First-principles data

With HSE06 + SOC, we obtain for electrons in Cs2KRh(CN)6 in P21/c (remark: The electrons are so heavy that they may hop rather than move in bands, which the calculation assumes) a Seebeck coefficient α for a doping density of 1e+18/cm³ at 900 K of -795 uV/K, a Seebeck coefficient α for a doping density of 1e+19/cm³ at 900 K of -596 uV/K, a Seebeck coefficient α for a doping density of 1e+20/cm³ at 900 K of -398 uV/K and a Seebeck coefficient α for a doping density of 1e+21/cm³ at 900 K of -194 uV/K.
Calculations on electrons in Hf3GeO8 in P-43m with r2SCAN + SOC yield a Seebeck coefficient α for a doping density of 1e+18/cm³ at 900 K of -762 uV/K, a Seebeck coefficient α for a doping density of 1e+19/cm³ at 900 K of -564 uV/K, a Seebeck coefficient α for a doping density of 1e+20/cm³ at 900 K of -367 uV/K and a Seebeck coefficient α for a doping density of 1e+21/cm³ at 900 K of -179 uV/K.
Calculations on conduction electrons in orthorhombic Sc2TiO5 in No. 36 with HSE06 + SOC yield a Seebeck coefficient α for a doping density of 1e+18/cm³ at 900 K of -811 uV/K, a Seebeck coefficient α for a doping density of 1e+19/cm³ at 900 K of -612 uV/K, a Seebeck coefficient α for a doping density of 1e+20/cm³ at 900 K of -414 uV/K and a Seebeck coefficient α for a doping density of 1e+21/cm³ at 900 K of -216 uV/K.
With r2SCAN + SOC, we obtain for electrons in UN2 in Fm-3m (remark: The undoped crystal's own electrons and holes change the coefficient by 10 μV/K or more up to 10¹⁹ per cm³ at 600 K and up to 10²⁰ at 900 K, and the second set's often at heavier doping and lower temperature too. Those values, of which some even have their sign reversed, hang on the gap, and on giving electrons and holes the same relaxation time. r2SCAN usually makes a gap too narrow. HSE06 gives these bands a gap of 1.35 eV) a Seebeck coefficient α for a doping density of 1e+18/cm³ at 900 K of 126 uV/K, a Seebeck coefficient α for a doping density of 1e+19/cm³ at 900 K of -7 uV/K, a Seebeck coefficient α for a doping density of 1e+20/cm³ at 900 K of -412 uV/K and a Seebeck coefficient α for a doping density of 1e+21/cm³ at 900 K of -275 uV/K.
With HSE06 + SOC, we obtain for valence-band holes in monoclinic Ti(PO4)F in No. 15 a Seebeck coefficient α for a doping density of 1e+18/cm³ at 900 K of 856 uV/K, a Seebeck coefficient α for a doping density of 1e+19/cm³ at 900 K of 658 uV/K, a Seebeck coefficient α for a doping density of 1e+20/cm³ at 900 K of 459 uV/K and a Seebeck coefficient α for a doping density of 1e+21/cm³ at 900 K of 262 uV/K.
With r2SCAN + SOC, we obtain for electrons in SbSeI in Pnma a Seebeck coefficient α for a doping density of 1e+18/cm³ at 900 K of -634 uV/K, a Seebeck coefficient α for a doping density of 1e+19/cm³ at 900 K of -437 uV/K, a Seebeck coefficient α for a doping density of 1e+20/cm³ at 900 K of -242 uV/K and a Seebeck coefficient α for a doping density of 1e+21/cm³ at 900 K of -72 uV/K.
Calculations on valence-band holes in 8H-SiC in No. 186 with r2SCAN + SOC yield a Seebeck coefficient α for a doping density of 1e+19/cm³ at 900 K of 550 uV/K and a Seebeck coefficient α for a doping density of 1e+21/cm³ at 900 K of 169 uV/K.
With r2SCAN + SOC, we obtain for electrons in YCuO3 in Pbcm (remark: The undoped crystal's own electrons and holes change the coefficient by 10 μV/K or more up to 10¹⁸ per cm³ at 900 K, and the second set's often at heavier doping and lower temperature too. Those values hang on the gap, and on giving electrons and holes the same relaxation time. r2SCAN usually makes a gap too narrow. HSE06 gives these bands a gap of 2.53 eV) a Seebeck coefficient α for a doping density of 1e+18/cm³ at 900 K of -687 uV/K, a Seebeck coefficient α for a doping density of 1e+19/cm³ at 900 K of -671 uV/K, a Seebeck coefficient α for a doping density of 1e+20/cm³ at 900 K of -475 uV/K and a Seebeck coefficient α for a doping density of 1e+21/cm³ at 900 K of -277 uV/K.
With HSE06 + SOC, we obtain for valence-band holes in orthorhombic BaP10 in No. 36 a Seebeck coefficient α for a doping density of 1e+18/cm³ at 900 K of 727 uV/K, a Seebeck coefficient α for a doping density of 1e+19/cm³ at 900 K of 529 uV/K, a Seebeck coefficient α for a doping density of 1e+20/cm³ at 900 K of 332 uV/K and a Seebeck coefficient α for a doping density of 1e+21/cm³ at 900 K of 149 uV/K.
Calculations on conduction electrons in rhombohedral KScO2 in No. 166 with HSE06 + SOC yield a Seebeck coefficient α for a doping density of 1e+18/cm³ at 900 K of -707 uV/K, a Seebeck coefficient α for a doping density of 1e+19/cm³ at 900 K of -509 uV/K, a Seebeck coefficient α for a doping density of 1e+20/cm³ at 900 K of -313 uV/K and a Seebeck coefficient α for a doping density of 1e+21/cm³ at 900 K of -136 uV/K.
Calculations on conduction electrons in cubic ErBi in No. 225 with HSE06 yield a Seebeck coefficient α for a doping density of 1e+18/cm³ at 900 K of -14 uV/K, a Seebeck coefficient α for a doping density of 1e+19/cm³ at 900 K of -14 uV/K, a Seebeck coefficient α for a doping density of 1e+20/cm³ at 900 K of -16 uV/K and a Seebeck coefficient α for a doping density of 1e+21/cm³ at 900 K of -25 uV/K.
Calculations on holes in AgCuZrTe3 in C2/m with HSE06 + SOC yield a Seebeck coefficient α for a doping density of 1e+18/cm³ at 900 K of 113 uV/K, a Seebeck coefficient α for a doping density of 1e+19/cm³ at 900 K of 301 uV/K, a Seebeck coefficient α for a doping density of 1e+20/cm³ at 900 K of 204 uV/K and a Seebeck coefficient α for a doping density of 1e+21/cm³ at 900 K of 81 uV/K.
With HSE06 + SOC, we obtain for valence-band holes in triclinic MgAl2Te3Se in No. 1 a Seebeck coefficient α for a doping density of 1e+18/cm³ at 900 K of 728 uV/K, a Seebeck coefficient α for a doping density of 1e+19/cm³ at 900 K of 530 uV/K, a Seebeck coefficient α for a doping density of 1e+20/cm³ at 900 K of 335 uV/K and a Seebeck coefficient α for a doping density of 1e+21/cm³ at 900 K of 155 uV/K.
Calculations on valence-band holes in orthorhombic BiCuSnS4 in No. 74 with r2SCAN + SOC (remark: The undoped crystal's own electrons and holes change the coefficient by 10 μV/K or more up to 10²⁰ per cm³ at 300 K, up to 10²⁰ at 600 K and up to 10²¹ at 900 K, and the second set's often at heavier doping and lower temperature too. Those values, of which some even have their sign reversed, hang on the overlap, and on giving electrons and holes the same relaxation time. r2SCAN can close a real gap. HSE06 gives these bands a gap of 0.29 eV) yield a Seebeck coefficient α for a doping density of 1e+18/cm³ at 900 K of -55 uV/K, a Seebeck coefficient α for a doping density of 1e+19/cm³ at 900 K of -52 uV/K, a Seebeck coefficient α for a doping density of 1e+20/cm³ at 900 K of -15 uV/K and a Seebeck coefficient α for a doping density of 1e+21/cm³ at 900 K of 110 uV/K.
With HSE06 + SOC, we obtain for electrons in Ag2CdSiTeSe3 in Cm a Seebeck coefficient α for a doping density of 1e+18/cm³ at 900 K of -390 uV/K, a Seebeck coefficient α for a doping density of 1e+19/cm³ at 900 K of -204 uV/K and a Seebeck coefficient α for a doping density of 1e+20/cm³ at 900 K of -80 uV/K.
With r2SCAN + SOC, we obtain for electrons in BaCeO3 in Imma (remark: The electrons are so heavy that they may hop rather than move in bands, which the calculation assumes) a Seebeck coefficient α for a doping density of 1e+18/cm³ at 900 K of -1027 uV/K, a Seebeck coefficient α for a doping density of 1e+19/cm³ at 900 K of -829 uV/K, a Seebeck coefficient α for a doping density of 1e+20/cm³ at 900 K of -631 uV/K and a Seebeck coefficient α for a doping density of 1e+21/cm³ at 900 K of -434 uV/K.
With r2SCAN + SOC, we obtain for conduction electrons in orthorhombic ordered Hg0.5Zn0.5Se in No. 33 (remark: The undoped crystal's own electrons and holes change the coefficient by 10 μV/K or more up to 10¹⁸ per cm³ at 900 K, and the second set's often at heavier doping and lower temperature too. Those values hang on the gap, and on giving electrons and holes the same relaxation time. r2SCAN usually makes a gap too narrow. HSE06 gives these bands a gap of 0.96 eV) a Seebeck coefficient α for a doping density of 1e+18/cm³ at 900 K of -235 uV/K and a Seebeck coefficient α for a doping density of 1e+19/cm³ at 900 K of -135 uV/K.
With r2SCAN + SOC, we obtain for holes in YP7 in P21/c (remark: The undoped crystal's own electrons and holes change the coefficient by 10 μV/K or more up to 10¹⁸ per cm³ at 600 K and up to 10¹⁹ at 900 K, and the second set's often at heavier doping and lower temperature too. Those values, of which some even have their sign reversed, hang on the gap, and on giving electrons and holes the same relaxation time. r2SCAN usually makes a gap too narrow. HSE06 gives these bands a gap of 1.14 eV) a Seebeck coefficient α for a doping density of 1e+18/cm³ at 900 K of -16 uV/K, a Seebeck coefficient α for a doping density of 1e+19/cm³ at 900 K of 391 uV/K, a Seebeck coefficient α for a doping density of 1e+20/cm³ at 900 K of 310 uV/K and a Seebeck coefficient α for a doping density of 1e+21/cm³ at 900 K of 124 uV/K.
With HSE06 + SOC, we obtain for conduction electrons in cubic perovskite RbCdF3 a Seebeck coefficient α for a doping density of 1e+18/cm³ at 900 K of -532 uV/K, a Seebeck coefficient α for a doping density of 1e+19/cm³ at 900 K of -336 uV/K and a Seebeck coefficient α for a doping density of 1e+20/cm³ at 900 K of -154 uV/K.
With HSE06 + SOC, we obtain for valence-band holes in tetragonal ordered Cd0.75Zn0.25Te in No. 121 a Seebeck coefficient α for a doping density of 1e+18/cm³ at 900 K of 616 uV/K, a Seebeck coefficient α for a doping density of 1e+19/cm³ at 900 K of 419 uV/K, a Seebeck coefficient α for a doping density of 1e+20/cm³ at 900 K of 229 uV/K and a Seebeck coefficient α for a doping density of 1e+21/cm³ at 900 K of 88 uV/K.
With HSE06 + SOC, we obtain for valence-band holes in triclinic Rb2H7P3O9 in No. 2 (remark: The holes are so heavy that they may hop rather than move in bands, which the calculation assumes) a Seebeck coefficient α for a doping density of 1e+18/cm³ at 900 K of 837 uV/K, a Seebeck coefficient α for a doping density of 1e+19/cm³ at 900 K of 639 uV/K, a Seebeck coefficient α for a doping density of 1e+20/cm³ at 900 K of 440 uV/K and a Seebeck coefficient α for a doping density of 1e+21/cm³ at 900 K of 240 uV/K.
Calculations on conduction electrons in monoclinic AgPb2Br5 in No. 15 with r2SCAN + SOC yield a Seebeck coefficient α for a doping density of 1e+18/cm³ at 900 K of -729 uV/K, a Seebeck coefficient α for a doping density of 1e+19/cm³ at 900 K of -531 uV/K, a Seebeck coefficient α for a doping density of 1e+20/cm³ at 900 K of -332 uV/K and a Seebeck coefficient α for a doping density of 1e+21/cm³ at 900 K of -131 uV/K.
With HSE06 + SOC, we obtain for conduction electrons in monoclinic BiGeTe3 in No. 12 a Seebeck coefficient α for a doping density of 1e+18/cm³ at 900 K of -41 uV/K, a Seebeck coefficient α for a doping density of 1e+19/cm³ at 900 K of -44 uV/K, a Seebeck coefficient α for a doping density of 1e+20/cm³ at 900 K of -71 uV/K and a Seebeck coefficient α for a doping density of 1e+21/cm³ at 900 K of -53 uV/K.
Calculations on conduction electrons in orthorhombic K2ZnH4 in No. 62 with HSE06 + SOC yield a Seebeck coefficient α for a doping density of 1e+18/cm³ at 900 K of -706 uV/K, a Seebeck coefficient α for a doping density of 1e+19/cm³ at 900 K of -508 uV/K, a Seebeck coefficient α for a doping density of 1e+20/cm³ at 900 K of -311 uV/K and a Seebeck coefficient α for a doping density of 1e+21/cm³ at 900 K of -126 uV/K.